monoclinic ZrO2 in P21/c, Cl on O's site next to Si on Zr's site, charge 0, spin 1/2, on the O site with 3 Zr at a mean 2.09 Å, about C1 symmetry, nucleus: O with 4 Zr at 2.12 to 2.31 Å, 2.12 Å from the atom with the most spin
functional: r2SCAN on HSE06 geometries
remark: this charge is never the stable one; in a test radical the isotropic part was over 25% off the all-electron value
¹⁷O isotropic hyperfine coupling constant: -3.18 MHz
electron–nuclear dipolar coupling constant T for ¹⁷O (A∥ = A_iso + 2T): -6.07 MHz

ferroelectric orthorhombic hafnia, W dopant on a Hf site (W_Hf), charge -3, spin 1/2, about C1 symmetry, nucleus: O with 3 Hf at 2.03 to 2.15 Å, 3.11 Å from the atom with the most spin
functional: hybrid DFT (HSE06)
remark: the electron may be partly the host's own
¹⁷O isotropic hyperfine coupling constant: -14.1 MHz
electron–nuclear dipolar coupling constant T for ¹⁷O (A∥ = A_iso + 2T): -3.34 MHz
¹⁷O nuclear quadrupole coupling e²Qq/h: 1.94 MHz
EFG asymmetry parameter η: 0.55
Voronoi atomic spin population ρ: 0.030 electrons
site-projected net spin of s character (PAW sphere): 0.002 electrons

corundum (aluminum oxide), F-Y pair (F_O–Y_Al), charge 0, spin 1/2, about C1 symmetry, nucleus: O with 4 Al at 1.85 to 1.96 Å, 3.53 Å from the atom with the most spin
functional: hybrid DFT (HSE06)
remark: this charge is never the stable one
¹⁷O isotropic hyperfine coupling constant: -65.2 MHz
electron–nuclear dipolar coupling constant T for ¹⁷O (A∥ = A_iso + 2T): -4.29 MHz
¹⁷O nuclear quadrupole coupling e²Qq/h: 1.83 MHz
EFG asymmetry parameter η: 0.65
Voronoi atomic spin population ρ: 0.043 electrons
site-projected net spin of s character (PAW sphere): 0.007 electrons